Simulation summary

Within r2SCAN, Ca2ScNbO6 (P21/c) is found to have a density of 4.28 g/cm³, an energy relative to competing phases of -25 meV atom⁻¹ and an E_coh of 6.59 eV per atom.
Within r2SCAN+rVV10, Au₂Pd₇Y₃ (P4/mmm) is found to have a density of 11.22 g/cm³, an energy relative to competing phases of 30 meV atom⁻¹, an E_coh of 5.19 eV per atom and a DOS at the Fermi level of 0.17 per eV per atom.
iridium diphosphide (Fdd2) was studied in r2SCAN, where its density equals 9.20 g/cm³, its energy relative to competing phases equals 12 meV atom⁻¹ and its E_coh equals 5.45 eV per atom. As measured, IrP2 (P21/c) has a density of 9.325 g/cm³ (x-ray).
Within r2SCAN, ZrSc₄P₅ (Immm) is found to have a density of 3.79 g/cm³, an energy relative to competing phases of 2 meV atom⁻¹, an E_coh of 5.55 eV per atom and a DOS at the Fermi level of 0.19 per eV per atom.
Within r2SCAN, ScGeTe (P3̄m1) is found to have a density of 5.12 g/cm³, an E_coh of 4.20 eV per atom and a DOS at the Fermi level of 0.186 per eV per atom.
Within r2SCAN, In₃O (R3̄m) is found to have a density of 6.95 g/cm³, an E_coh of 3.25 eV per atom and a DOS at the Fermi level of 0.31 per eV per atom.
Within r2SCAN, Ta₂LiNaO₄ (P3̄m1) is found to have a density of 9.34 g/cm³, an energy relative to competing phases of 10 meV atom⁻¹ and an E_coh of 6.23 eV per atom.
Bi₃Ag (Imm2) was studied in r2SCAN+rVV10, where its density equals 10.61 g/cm³, its energy relative to competing phases equals 164 meV atom⁻¹, its E_coh equals 2.54 eV per atom and its DOS at the Fermi level equals 0.43 per eV per atom.
GaNiMg₂ (P6₃/mmc) was studied in r2SCAN, where its density equals 4.45 g/cm³, its energy relative to competing phases equals 30 meV atom⁻¹, its E_coh equals 2.99 eV per atom and its DOS at the Fermi level equals 0.30 per eV per atom.
Within r2SCAN, AlDySrO₄ (I4mm) is found to have a density of 6.87 g/cm³.
Within r2SCAN, CsRh5S8 (C2/m) is found to have a density of 5.60 g/cm³, an energy relative to competing phases of -5 meV atom⁻¹ and an E_coh of 4.39 eV per atom.
Within r2SCAN+rVV10, MgTe (F-43m) is found to have a density of 3.78 g/cm³, an energy relative to competing phases of -492 meV atom⁻¹ and an E_coh of 3.19 eV per atom. Experiment gives MgTe (phase not stated) a cohesive energy of 571 kJ/mol (heats of formation). Experiment gives MgTe (wurtzite, P63mc) a density of 3.85 g/cm³.